Calculated properties

formula  case  theory  remark  reactive adsorption energy from the gas (negative if exothermic) [eV]
3-hexyne adsorbed on Si(100)-(2×1), with one OH and one H on each dimer, and every OH on the same side of the row  coverage 0.85 per nm², reacted: 2 of its C on 1 Si, inserted into a surface bond, and in the surface 1 Si-Si bond opened  ωB97M-V//r²SCAN+rVV10  not checked against measurements; other products may be lower  -1.97
TiCl4 adsorbed on fluorinated α-Al2O3(1-102), with 8.2 terminal F and 8.2 bridging F per nm²  coverage 0.82 per nm², reacted: split into TiCl3 (on F) and Cl (on Al), 1 Ti-Cl bond opened  rev-vdW-DF2//r²SCAN+rVV10  not checked against measurements; the surface is metastable, as it has a lower form; other products may be lower  -2.04
N2O adsorbed on Si0.5Ge0.5(100)-(2×1), with one H on each dimer atom  coverage 0.82 per nm², reacted: split into N2 (unbound) and O (on Si), 1 N-O bond opened  RPBE-D3//r²SCAN+rVV10  not checked against measurements; one random arrangement of the alloy; other products may be lower  -3.59
AlMe2(OiPr) adsorbed on hydroxylated rutile SnO2(110), with 4.7 terminal OH and 4.7 bridging OH per nm²  coverage 0.78 per nm², reacted: AlC5H14O (with H from the surface, on O)  rev-vdW-DF2//r²SCAN+rVV10  not checked against measurements; depends on the slab's thickness; counts from the monomer, though the vapour can be largely dimers  -1.98
Br2 adsorbed on bare Rh(111)  coverage 1.01 per nm², reacted: split into 2 × Br (on Rh), 1 Br-Br bond opened  rev-vdW-DF2  the same calculation in r2SCAN+rVV10 missed its lab check  -4.30
BH$_{3}$ adsorbed on the α-cristobalite SiO$_{2}$ (101) surface with 2.4 OSiMe3 nm⁻² and 2.4 OH nm⁻²  coverage 0.61 per nm², reacted: BCH6 (with CH3 from the surface, on Si)  HSE06-D3//r²SCAN+rVV10  not checked against measurements; one of several forms of this termination; counts from the monomer, though the vapour can be largely dimers; other products may be lower  -0.96
acetic acid adsorbed on hydroxylated monoclinic HfO2(-111), with 2.3 terminal OH, 2.3 bridging OH and 2.3 H2O per nm²  coverage 0.76 per nm², reacted: split into C2H3O2 (on Hf) and H (on O), 1 O-H bond opened  HSE06-D3//r²SCAN+rVV10  not checked against measurements; other products may be lower  -1.77
HBr adsorbed on bare InP(110)  coverage 0.68 per nm², reacted: split into Br (on In) and H (on P), 1 Br-H bond opened  RPBE-D3//r²SCAN+rVV10  the same calculation in r2SCAN+rVV10 missed its lab check; other products may be lower  -1.42
COS adsorbate on the clean (111) surface of iridium  coverage 0.98 per nm², reacted: split into CO (on Ir) and S (on Ir), 1 S-C bond opened  r²SCAN+rVV10  this method missed its lab check; other products may be lower  -4.16
hexafluorobutadiene adsorbed on bare C54-TiSi2(001)  coverage 0.64 per nm², reacted: split into C4F3 (on Si and Ti) and 3 × F (on Ti), 3 C-F bonds opened  r²SCAN+rVV10  not checked against measurements; the thin slab distorts; the surface is metastable, as it has a lower form; other products may be lower  -8.75
SiMe3Cl adsorbed on bare θ-TaN(0001), ending in Ta  coverage 1.12 per nm², reacted: split into SiC2H6 (on Ta), CH3 (on Ta) and Cl (on Ta), 1 Si-C and 1 Si-Cl bonds opened  r²SCAN+rVV10  this method missed its lab check; the surface is metastable, as it has a lower form; other products may be lower  -3.77
HCl on GaN(10-10) with every top Ga capped by one NH$_{2}$ and every top N capped by one H  coverage 1.01 per nm², reacted: split into Cl (unbound) and H (on N), 1 Cl-H bond opened  ωB97M-V//r²SCAN+rVV10  not checked against measurements; other products may be lower  -1.54
Sn(NMe2)4 adsorbed on bare Co(0001)  coverage 0.68 per nm², reacted: split into SnC6H18N3 (on Co) and C2H6N (on Co), 1 Sn-N bond opened  vdW-DF2  the same calculation in r2SCAN+rVV10 missed its lab check; other products may be lower  -2.45
ZnEt2 adsorbed on Ge(100)-(2×1), with one H on each dimer atom  coverage 0.78 per nm², reacted: split into ZnC2H5 (on Ge) and C2H5 (on Ge), 1 Zn-C bond opened  rev-vdW-DF2//r²SCAN+rVV10  not checked against measurements; other products may be lower  -0.70
NF$_{3}$/bixbyite-Y$_{2}$O$_{3}$(111) (clean surface)  coverage 0.52 per nm², reacted: split into NOF (with O from the surface, on Y) and 2 × F (on Y), 2 F-N bonds opened  ωB97M-V//r²SCAN+rVV10  not checked against measurements; other products may be lower  -6.41
HBr adsorbed on bare β-Ga2O3(010)  coverage 0.73 per nm², reacted: split into Br (on Ga) and H (on O), 1 Br-H bond opened  rev-vdW-DF2//r²SCAN+rVV10  not checked against measurements; the surface is metastable, as it has a lower form; other products may be lower  -2.58
XeF$_{2}$ adsorbed on bare Ti-terminated TiN(111)  coverage 1.08 per nm², reacted: split into Xe (on Ti) and 2 × F (on Ti), 2 Xe-F bonds opened  rev-vdW-DF2  the same calculation in r2SCAN+rVV10 missed its lab check  -9.42
SiCl$_{4}$ adsorbate on the clean (110) surface of tungsten  coverage 0.88 per nm², reacted: split into SiCl (on W) and 3 × Cl (on W), 3 Si-Cl bonds opened  r²SCAN+rVV10  this method missed its lab check; other products may be lower  -5.50
BCl$_{3}$ on hydroxyl-covered wurtzite ZnO (10-10) with μ1-OH, bridging OH and H$_{2}$O densities of 3.0, 3.0 and 3.0 nm⁻², respectively  coverage 0.75 per nm², reacted: split into BOHCl2 (with OH from the surface, unbound) and Cl (on Zn), 1 B-Cl bond opened  ωB97M-V//r²SCAN+rVV10  not checked against measurements; other products may be lower  -2.03
ZrCl$_{4}$ adsorbate on the clean (110) face of rutile-structured TiO$_{2}$  coverage 0.87 per nm², reacted: split into ZrCl3 (on O and Ti) and Cl (on Ti), 1 Zr-Cl bond opened  HSE06-D3//r²SCAN+rVV10  not checked against measurements; depends on the slab's thickness; other products may be lower  -3.46
amorphous InGaZnO$_{4}$ bearing 6.9 OH per nm², with adsorbed MoO$_{2}$Cl$_{2}$  coverage 0.86 per nm², reacted: split into MoO2Cl (on O) and Cl (on Ga), 1 Mo-Cl bond opened  ωB97M-V//r²SCAN+rVV10  not checked against measurements; one small patch, and a learned potential made the glass; the surface is metastable, as it has a lower form; other products may be lower  -2.28
SiMe3(NMe2) adsorbed on bare β-Si3N4(0001)  coverage 0.67 per nm², reacted: split into SiC4H11N (on N and Si), H (on N) and CH3 (on Si), 1 Si-C and 1 C-H bonds opened  r²SCAN+rVV10  not checked against measurements; the surface is metastable, as it has a lower form; other products may be lower  -5.45
BuPO3H2 adsorbed on hydroxylated monoclinic ZrO2(-111), with 4.5 bridging OH per nm²  coverage 0.75 per nm², reacted: split into C4H10PO3 (on Zr) and H (on O), 1 O-H bond opened  r²SCAN+rVV10  not checked against measurements; other products may be lower  -2.92